{"formula": "Cd2HgZn3Te6", "sg": "P3m1, no. 156", "case": "ordered, space group P3m1, 30% unlike pairs", "xc": "HSE06@PBE", "calculated band-gap energy [eV]": 1.16}
{"formula": "CuAu-I ordered In0.5Ga0.5As", "xc": "DFT-PBEsol", "cell volume per atom [Å³/atom]": 25.4}